DFT results

- non-crystalline Si$_3$N$_4$ with 4.3 surface NH$_2$ and 4.3 surface NH per square nanometer, reaction N-H* + Mo(NtBu)2(NMe2)2 → N-Mo(NtBu)2(NMe2)* + HNMe2 (Mo(NtBu)2(NMe2)2 = bis(tert-butylimido)bis(dimethylamido)molybdenum) at a full inhibitor layer of acetic acid (bound by AcOH + NH2* → C2H3O2* + NH3; 4.3 per nm²), 1.16 nm² cell, gas at 10 Pa: transition-state theory on r2SCAN+rVV10 (remark: not checked against measurements; an unconfirmed saddle; crowded by its periodic images; its edge-sharing tetrahedra may be unusually reactive; one patch of a glass that a learned potential made; the slab has a lower form; with estimated vibrations) activation energy for reaction out of the adsorbed state from the Arrhenius equation at 250 °C 2.10 eV, log10 of the pre-exponential factor for the reaction from the adsorbed state in s⁻¹ at 250 °C 10.7, log k (base 10, k in s⁻¹) for the surface reaction from the adsorbed state at 250 °C -9.6
- a-SiO$_2$ slab with 4.1 surface OH per nm², reaction [CH3O3S]* + Mo(CO)6 → [CH3O3S]Mo(CO)5* + CO at a full inhibitor layer of methanesulfonic acid (bound by MeSO3H + OH* → CH3SO3* + H2O; 3.4 per nm²), 1.45 nm² cell, gas at 10 Pa: transition-state theory on HSE06-D3(BJ)//r2SCAN+rVV10 (remark: not checked against measurements; one patch of a glass that a learned potential made; the slab has a lower form; with estimated vibrations) activation energy for reaction out of the adsorbed state from the Arrhenius equation at 250 °C 1.53 eV, log k (base 10, k in s⁻¹) for the surface reaction from the adsorbed state at 250 °C -1.8, log10 k$_r$ (reverse reaction, k$_r$ in s⁻¹) at 250 °C 7.9, E$_A$ (Arrhenius) for volatile product desorption at 250 °C 0.13 eV, 250 °C desorption rate constant of the gaseous product, as log10(k/s⁻¹) 12.3, log10 of the reactive uptake coefficient at 250 °C -12.9
- amorphous HfO2 with 6.7 OH per nm², reaction O-H* + SiMe2(nBu)(NMe2) → O-SiMe2(nBu)* + HNMe2 (SiMe2(nBu)(NMe2) = butyl(dimethylamino)dimethylsilane), 1.19 nm² cell, gas at 10 Pa: transition-state theory on ωB97M-V//r2SCAN+rVV10 (remark: r2SCAN+rVV10 missed its lab check on sticking probabilities; crowded by its periodic images; one patch of a glass that a learned potential made) activation energy for reaction out of the adsorbed state from the Arrhenius equation at 250 °C 1.29 eV, log k (base 10, k in s⁻¹) for the surface reaction from the adsorbed state at 250 °C -0.5
- clean W(110) surface, reaction Ru(EtCp)2 → C14H17Ru* + H* (by C-H scission; Ru(EtCp)2 = bis(ethylcyclopentadienyl)ruthenium) at a full inhibitor layer of 3-hexyne (bound by hexyne → C6H9* + ½ H2; 3.4 per nm²), less one molecule per cell,, 1.48 nm² cell, gas at 10 Pa: transition-state theory on rev-vdW-DF2//r2SCAN+rVV10 (remark: not checked against measurements; with estimated vibrations) activation energy for reaction out of the adsorbed state from the Arrhenius equation at 250 °C 0.75 eV, log k (base 10, k in s⁻¹) for the surface reaction from the adsorbed state at 250 °C 5.4, log10 k$_r$ (reverse reaction, k$_r$ in s⁻¹) at 250 °C -0.1, log10 of the reactive uptake coefficient at 250 °C -6.6
- a-Al$_2$O$_3$ slab with 7.2 surface OH per nm², reaction Mo(CO)6 → Mo(CO)5* + CO at a full inhibitor layer of iodoethane (bound by EtI + H* → C2H5* + HI; 4.5 per nm²), less one molecule per cell,, 1.11 nm² cell, gas at 10 Pa: transition-state theory on r2SCAN+rVV10 (remark: not checked against measurements; an unconfirmed saddle; one patch of a glass that a learned potential made; the slab has a lower form; with estimated vibrations) activation energy for reaction out of the adsorbed state from the Arrhenius equation at 250 °C 1.33 eV, log10 of the pre-exponential factor for the reaction from the adsorbed state in s⁻¹ at 250 °C 12.1, log k (base 10, k in s⁻¹) for the surface reaction from the adsorbed state at 250 °C -0.7, log10 k$_r$ (reverse reaction, k$_r$ in s⁻¹) at 250 °C 9.7, log10 of the reactive uptake coefficient at 250 °C -12.5
- bare Cu(111), reaction SiMe2(nOct)(NMe2) → C12H28NSi* + H* (by C-H scission; SiMe2(nOct)(NMe2) = (dimethylamino)dimethyl(octyl)silane), 1.48 nm² cell, gas at 10 Pa: transition-state theory on optB88-vdW//r2SCAN+rVV10 (remark: r2SCAN+rVV10 missed its lab check on sticking probabilities; crowded by its periodic images) activation energy for reaction out of the adsorbed state from the Arrhenius equation at 250 °C 1.25 eV, log k (base 10, k in s⁻¹) for the surface reaction from the adsorbed state at 250 °C 0.1, log10 k$_r$ (reverse reaction, k$_r$ in s⁻¹) at 250 °C 6.0, log10 of the reactive uptake coefficient at 250 °C -4.5
- Ru(0001)-(2×2)-O (0.25 ML, hcp sites), reaction MoF6 → MoF5* + F*, 1.01 nm² cell, gas at 10 Pa: transition-state theory on rev-vdW-DF2//r2SCAN+rVV10 (remark: this method missed its lab check on sticking probabilities) activation energy for reaction out of the adsorbed state from the Arrhenius equation at 250 °C 0.04 eV, log k (base 10, k in s⁻¹) for the surface reaction from the adsorbed state at 250 °C 12.0, log10 of the one-way (forward) rate per site in s⁻¹ at 250 °C, with no reverse reaction 4.1